Calculated properties

At the DFT (r2SCAN) level, a neutral Al self-interstitial in AlIn4P4Sb (space group Imm2, No. 44) (30-atom simulation cell) shows a maximum host-atom displacement of 0.392 Å.
According to DFT (r2SCAN), a neutral missing Ti atom (14-fold site) in Ti6V7 (space group R-3m, No. 166) (52-atom simulation cell) has a maximum host-atom displacement of 0.921 Å.
At the DFT (r2SCAN) level, a neutral Ga self-interstitial in AuGaSrZn2 (space group I4mm, No. 107) (25-atom simulation cell) shows a maximum host-atom displacement of 2.010 Å.
According to DFT (r2SCAN), a neutral P self-interstitial in GaIn7P7Sb (space group Cm, No. 8) (32-atom simulation cell) has a maximum host-atom displacement of 0.954 Å.
At the DFT (r2SCAN) level, neutral C at an interstitial site in Co8Ge (space group I4/mmm, No. 139) (27-atom simulation cell) shows a maximum host-atom displacement of 0.128 Å.
At the DFT (r2SCAN) level, a neutral missing Br atom (next to 1 Sc) in Br6KNa2Sc (space group R3, No. 146) (40-atom simulation cell) shows a maximum host-atom displacement of 0.768 Å.
At the DFT (r2SCAN) level, neutral C at an interstitial site in AuH3Ti3 (space group Pm-3n, No. 223) (28-atom simulation cell) shows a maximum host-atom displacement of 1.238 Å.
At the DFT (r2SCAN) level, a neutral Ag self-interstitial in Ag6AuPd (space group P-6m2, No. 187) (24-atom simulation cell) shows a maximum host-atom displacement of 0.685 Å.
According to DFT (r2SCAN), a neutral missing N atom (next to 1 Si) in Ge4HfN8Si (space group R3m, No. 160) (28-atom simulation cell) has a maximum host-atom displacement of 0.230 Å.
At the DFT (r2SCAN) level, neutral O at an interstitial site in CaCu2In (space group Pmma, No. 51) (32-atom simulation cell) shows a maximum host-atom displacement of 0.254 Å.
According to DFT (r2SCAN), a neutral N interstitial in TaNb7 (space group I4/mmm) (32-atom cell) has a maximum host-atom displacement of 0.357 Å.
According to DFT (r2SCAN), a neutral missing Ga atom (site 2 of 2) in AsGa2N (space group Pmc21, No. 26) (32-atom simulation cell) has a maximum host-atom displacement of 0.476 Å.
At the DFT (r2SCAN) level, a neutral Sr self-interstitial in In3Mg5Sr2 (space group P-4m2, No. 115) (30-atom simulation cell) shows a maximum host-atom displacement of 3.658 Å.
At the DFT (PBEsol) level, neutral Cu at an interstitial site in CoCr4InSe8 (space group F-43m, No. 216) (28-atom simulation cell) shows a maximum host-atom displacement of 0.203 Å.
At the DFT (r2SCAN) level, a neutral Rh self-interstitial in GaMg2Rh (space group P63/mmc, No. 194) (32-atom simulation cell) shows a maximum host-atom displacement of 0.355 Å.
According to DFT (r2SCAN), a neutral Se self-interstitial in CSc4Se3 (space group Cmmm, No. 65) (32-atom simulation cell) has a maximum host-atom displacement of 0.808 Å.
According to DFT (r2SCAN), neutral H at an interstitial site in CrNbPt6 (space group P4/mmm, No. 123) (32-atom simulation cell) has a maximum host-atom displacement of 0.084 Å.
According to DFT (PBEsol), neutral antisite Co on the La sublattice in CoLa (space group P63/mmc, No. 194) (32-atom simulation cell) has a maximum host-atom displacement of 1.486 Å.
At the DFT (r2SCAN) level, a neutral Y self-interstitial in CScSeY (space group P63mc, No. 186) (32-atom simulation cell) shows a maximum host-atom displacement of 0.307 Å.
At the DFT (r2SCAN) level, a neutral O self-interstitial in LiO6Pb2Sc (space group R3, No. 146) (40-atom simulation cell) shows a maximum host-atom displacement of 0.498 Å.
According to hybrid DFT (HSE06), a neutral Cd self-interstitial in CdMg2Se4Zn (space group Cm, No. 8) (32-atom simulation cell) has a maximum host-atom displacement of 0.282 Å.
At the DFT (r2SCAN) level, a neutral Ga interstitial in ScInGaN3 (space group Cm) (36-atom cell) (remark: doubtful: the result may have an error that comes from the set-up or the analysis) shows a maximum host-atom displacement of 1.872 Å.
At the DFT (r2SCAN) level, a neutral missing F atom (site 2 of 8) in CaF8Zn3 (space group Cm, No. 8) (36-atom simulation cell) shows a maximum host-atom displacement of 0.370 Å.
According to DFT (r2SCAN), a neutral missing Si atom (site 8 of 8) in CGeSi2 (space group Pm, No. 6) (32-atom simulation cell) has a maximum host-atom displacement of 1.940 Å.
At the DFT (r2SCAN) level, a neutral Al self-interstitial in AlBP2 (space group Pmn21, No. 31) (32-atom simulation cell) shows a maximum host-atom displacement of 3.240 Å.
According to DFT (r2SCAN), a neutral Pb self-interstitial in galena (PbS) (space group Fm-3m, No. 225) (32-atom simulation cell) has a maximum host-atom displacement of 0.491 Å.
According to DFT (r2SCAN), neutral H at an interstitial site in Ga2GeRh2 (space group P-3m1, No. 164) (30-atom simulation cell) has a maximum host-atom displacement of 0.223 Å.
At the DFT (r2SCAN) level, a neutral Y self-interstitial in Pd9TiY2 (space group P4/mmm, No. 123) (24-atom simulation cell) (remark: doubtful: the cell's symmetry or starting geometry may have kept it from a lower structure) shows a maximum host-atom displacement of 2.234 Å.
According to DFT (r2SCAN), neutral H at an interstitial site in natisite-type GeNa2O5Ti (36-atom simulation cell) has a maximum host-atom displacement of 0.414 Å.
According to DFT (r2SCAN), a neutral O interstitial in In5AlN5As (space group P1) (24-atom cell) has a maximum host-atom displacement of 0.646 Å.
At the DFT (r2SCAN) level, neutral Ar at an interstitial site in rock-salt PbSe (32-atom simulation cell) shows a maximum host-atom displacement of 0.368 Å.
According to DFT (r2SCAN), neutral F at an interstitial site in SSe3TeZn5 (space group Cm, No. 8) (30-atom simulation cell) has a maximum host-atom displacement of 0.239 Å.